First-principles data

gaseous Mn(OH)(hfac), name: (hexafluoroacetylacetonato)(hydroxo)manganese / ωB97M-V//ωB97X-D3(BJ) (remark: spin-contaminated) / energy of the relaxed anion relative to the anion at the neutral geometry: -0.46 eV
gaseous NbF4(NHtBu), name: (tert-butylamido)tetrafluoroniobium / ωB97M-V//ωB97X-D3(BJ) / energy of the relaxed anion relative to the anion at the neutral geometry: -0.55 eV
gaseous Cu(NH3), name: amminecopper / ωB97M-V//ωB97X-D3(BJ) / negative of the anion's reorganization energy from the neutral geometry (anion fragments into a loose complex): -0.57 eV